Simulation summary

DD-PBE0 on HSE06 geometries run on beta-Si3N4 (P63/m), Fe on Si's site, charge 0, spin 2, about Cs symmetry, nucleus: Si with 4 N at 1.73 to 1.74 Å, 3.02 Å from the atom with the most spin (remark: the ground state is unsure; the isotropic part lacks core polarization) finished: ²⁹Si isotropic hyperfine coupling constant = -2.78 MHz, anisotropic part b of the silicon-29 hyperfine interaction (where A∥ = a + 2b) = -0.69 MHz
scalar-relativistic CCSD(T) run on single gas-phase pair of neutral Si and V atoms, vs. Ecm, classical scattering on the repulsive part of V(r), lowest state found (remark: not checked against measurements) finished: diffusion cross section at 100 eV = 3.09 Å², diffusion cross section at 300 eV = 1.82 Å², diffusion cross section at 1000 eV = 0.817 Å², diffusion cross section at 3000 eV = 0.365 Å²
r2SCAN run on near-interface oxygen vacancy in a-ZrO2/a-SiO2, 0.3 Å into the amorphous ZrO2 from interface 1, total charge 0, reaction: the O vacancy + H2 → 2 H on its cations (remark: one path at one site in one model; the H2 is bound to the site; may include a change elsewhere in the stack; the reactants have a lower arrangement; not checked against measurements) finished: barrier for the forward reaction = 0.12 eV, reaction energy ΔEr (EFS − EIS) = -1.16 eV
optB88-vdW//rev-vdW-DF2 run on atomic F adsorbed on Al/Rh-terminated RhAl(110) (remark: the same calculation in rev-vdW-DF2 missed its lab check) finished: adsorption energy (negative values indicate binding) = -4.76 eV, formation energy relative to HF(g) and H2(g) = -0.96 eV
TASK on r2SCAN geometries run on F-43m phase of SiGe with Pb-for-Ge substitution at 6.25% of the Ge positions (doping level 1.5×10²¹ cm⁻³), ordered alloy, periodically repeated neutral dopants, lattice constants fixed at the undoped r2SCAN values, no SOC (remark: not checked against measurements) finished: calculated host bandgap before doping = 1.105 eV
RPBE//rev-vdW-DF2 run on SiH2OH* dissociation into SiH2* and OH* on Ru(0001) (remark: not checked against measurements; a bond is so stretched that an adsorbate may be little more than its pieces) finished: ΔE of reaction with adsorbates at infinite separation = 0.88 eV
r2SCAN run on In,Ta-codoped polar orthorhombic ZrO2 (Pca2₁) with 6.25% In and 6.25% Ta on the cation sites, fully relaxed Zr28In2Ta2O64 supercell, one special quasi-random structure (remark: not checked against measurements) finished: isotropic aggregate bulk modulus, (KV + KR)/2 = 196 GPa, arithmetic mean of the Voigt and Reuss shear moduli = 103 GPa
optB86b-vdW on r2SCAN geometries run on CoSi2 (Fm-3m), Ag on Co's site, rich limits set by the pure elements or spontaneous vacancies, ignoring other compounds (remark: not checked against measurements) finished: heat of solution of bulk silver at the Co-rich limit = 2.91 eV, heat of solution of bulk silver at the Si-rich limit = 1.57 eV
HSE06 run on C-type yttria, Sn-for-Y substitution (Sn_Y), 8a site, CN = 6 (O), d_avg = 2.28 Å (remark: a charge may not be stable; the carriers may be the host's own; the host's gap may be too narrow; this method missed its lab check) finished: charge-state transition level (-/3-) referenced to the VBM = 5.37 eV, charge-state transition level (-/3-) under the CBM = 0.29 eV
r2SCAN run on wurtzite zinc(II) oxide (P63mc), interstitial N (N_i), lowest-energy configuration for each charge state (remark: not checked against measurements) finished: defect relaxation volume for q = 0 = 11.5 Å3, formation energy sensitivity to equibiaxial tensile strain in the (001) plane for the defect with charge 0, ∂E_form/∂ε = -121 meV/%, strain derivative of the defect formation energy for uniaxial stress along [100] (tensile strain positive), charge state 0, minimum over defect orientations = -43 meV/%, strain derivative of the defect formation energy for uniaxial stress along [100] (tensile strain positive), charge state 0, maximum over defect orientations = -10 meV/%
r2SCAN+rVV10 run on Ag at the coherently matched interface of an h-BN bilayer with Cu(111), 0.66 nm² of interface per solute atom, surface cell ratio 1:1, relative rotation 0°, residual BN strain 0.7% / 0.7% (remark: the same calculation in r2SCAN missed its lab check; an idealized interface, with no sites tried inside the BN; includes a transfer of charge that parted faces wouldn't have) finished: Rice-Wang ΔW_sep per solute, solute retained on the cleaved BN surface (< 0 embrittling) = 2.80 eV, ΔW_sep/A, solute on the BN fracture surface = 0.68 J/m²
r2SCAN run on silicon dangling bond with three silicon back bonds near the interface of HfO2 on SiO2/Si(001), 0.6 Å into the Si from interface 4, the lower (001) face of Si against SiO2, total charge 0, reaction: Si-F + H2O → Si-OH + HF (remark: one path at one site in one model; only H's modes are counted, with one too many at the saddle; not checked against measurements) finished: ZPE(TS) − ZPE(initial state), H isotope = -0.050 eV, ZPE(TS) − ZPE(initial state), D isotope = -0.036 eV, zero-point contribution to the barrier of the back reaction with hydrogen = -0.024 eV, ZPE correction to the reverse activation energy (D) = -0.017 eV, reaction ZPE change, products minus reactants, with ¹H = -0.026 eV, ZPE correction to ΔE_rxn with D in place of H = -0.018 eV